DFT results

compound; space group; system; theory; remark; result
Mg2GeZnO4; Amm2, orthorhombic; in the Mg2CdZnO4 lattice; DFT-PBE; -; "⟨dNN⟩ 2.011 Å; average distance from the Ge site to its 4 nearest neighbors 2.185 Å"
Zn3S2Se; Cc, monoclinic; -; HSE06@PBE; -; calculated Eg^dir 3.211 eV
Zn2SSe; F-43m, cubic; -; DFT-PBE; -; "crystal density 4.593 g/cm^3; ⟨dNN⟩ 2.396 Å; unit cell dimension a 11.18 Å"
Pt3ReS6Se2; P2/m, monoclinic; -; r²SCAN+rVV10; -; magnetization M 0.20 μB per atom
quartz-type GaAsO4; -; -; DFT-PBE; -; calculated Eg^dir 3.239 eV
Co8RuPd; P2/m, monoclinic; (010) in-plane biaxial strain of -2%; DFT-PBEsol; -; "density of states N(E) averaged over approximately EF ± 0.2 eV 1.281 states/eV per atom; spin polarization around the Fermi energy -33.69 %; largest local magnetic moment (spin contribution) 1.733 μ_B; strain energy 12.63 meV/atom; direction-averaged in-plane stress σip (positive for tension) -9.035 GPa"
Pt3S2Se4; P-3m1, trigonal; +1.5% [11-20] uniaxial strain; PBE+D3(BJ); -; "strain energy 1.916 meV/atom; σ_uniaxial (tensile > 0) 2.153 GPa"
Li2TaSbO6; P4/m; -; PET-OMat-S (machine-learned potential); without LO-TO splitting; highest Γ-point phonon frequency 842 cm⁻¹